1. ordered Zr0.5Ti0.5O2 in P2_1, +1.5% [010] uniaxial strain: DFT-LDA strain energy 2.105 meV atom⁻¹, axial stress under uniaxial loading (tensile positive) 4.506 GPa
2. CuGaBr4 in C2/m, +1% uniaxial strain along [010], other dimensions held: SevenNet-l3i5+D3(BJ) (machine-learned potential) strain energy 0.513 meV atom⁻¹, axial stress under uniaxial loading (tensile positive) 0.641 GPa